amorphous InGaZnO4 of low density (5.53 g/cm³), Ga atom (neighbours O at 1.82, 1.85 and 1.87 Å; H at 1.60 Å; nearest metal Zn at 2.88 Å; 1.6 Å from the defect) at an O vacancy holding two H (charge +2; as one H on metal and a hydroxyl; the missing O was bonded to 1 In and 2 Ga; nearest metals Ga at 1.7 Å, In at 2.2 Å, Ga at 2.5 Å, Zn at 3.0 Å and Ga at 3.5 Å) | r2SCAN ΔSCF (remark: not checked against measurements; a learned potential made the glass; without the cell's charged background, about 0.2 eV higher per unit of positive charge) | core-level Ga 2p binding-energy shift (relative to its element's mean in the defect-free film) 0.08 eV
amorphous In-Ga-Zn oxide (In:Ga:Zn = 1:2:1), Ga atom (neighbours O at 1.79, 1.85, 1.87 and 1.94 Å; nearest metal Zn at 3.06 Å), defect-free, quenched sample 4 | HSE06 ΔSCF on r2SCAN geometries (remark: not checked against measurements; a learned potential made the glass) | core-level Ga 2p binding-energy shift (relative to its element's mean in the defect-free film) -0.03 eV
amorphous-phase Ga2O3, Ga atom (with a share of the trapped electrons; neighbours O at 1.94, 1.96, 2.00 and 2.28 Å; nearest metal Ga at 2.54 Å; 1.53 Å from the defect) at an O vacancy (charge 0; the missing O was bonded to 3 Ga; nearest metals Ga at 1.5 Å, Ga at 1.7 Å, Ga at 2.0 Å, Ga at 2.8 Å and Ga at 3.1 Å) | r2SCAN ΔSCF (remark: not checked against measurements; a learned potential made the glass) | core-level Ga 2p binding-energy shift (relative to its element's mean in the defect-free film) -0.38 eV
a-In–Ga–Zn–O with cation ratio In:Ga:Zn = 1:4:1, Ga atom (neighbours O at 1.81, 1.81 and 1.90 Å; H at 1.59 Å; nearest metal Zn at 3.11 Å; 1.59 Å from the defect) at an O vacancy holding one H (charge +1; as H on metal; the missing O was bonded to 3 Ga; nearest metals Ga at 1.8 Å, Ga at 2.0 Å, Ga at 2.1 Å, Ga at 2.8 Å and Ga at 3.4 Å) | LAK ΔSCF on r2SCAN geometries (remark: not checked against measurements; a learned potential made the glass; without the cell's charged background, about 0.2 eV higher per unit of positive charge) | core-level Ga 2p binding-energy shift (relative to its element's mean in the defect-free film) -0.34 eV
a-In–Ga–Zn–O with cation ratio In:Ga:Zn = 3:1:1, Ga atom (neighbours O at 1.81, 1.85, 1.87 and 1.95 Å; nearest metal In at 2.96 Å), defect-free, quenched sample 4 | r2SCAN ΔSCF (remark: not checked against measurements; a learned potential made the glass) | core-level Ga 2p binding-energy shift (relative to its element's mean in the defect-free film) 0.49 eV
amorphous In-Ga-Zn oxide (In:Ga:Zn = 2:3:1), metal atom (of those within 4 Å) whose 1s level changes most at interstitial H (charge +1) | LAK ΔSCF on r2SCAN geometries (remark: not checked against measurements; a learned potential made the glass; without the cell's charged background, about 0.2 eV higher per unit of positive charge) | core-level Ga 2p binding-energy shift (relative to its element's mean in the defect-free film, mean over 5 sites where that is Ga) 0.30 eV | core-level Ga 2p binding-energy shift (relative to its element's mean in the defect-free film, lowest of 5 sites where that is Ga) -0.09 eV | core-level Ga 2p binding-energy shift (relative to its element's mean in the defect-free film, highest of 5 sites where that is Ga) 0.55 eV